PBE+D3(BJ) predicts that a tantalum-for-zirconium substitution in ZrHf2Se6 (No. 164) (1 in 4) has a substitution energy of 1.82 eV.
r²SCAN predicts that Cd6TeS3Se2 (Cm) has a density of 5.215 g/cm³, a mean distance to the nearest neighbour of 2.600 Å, a lattice constant a of 15.88 Å, a lattice constant b of 4.307 Å, a lattice constant c of 10.21 Å and a β of the conventional cell of 105.4 °.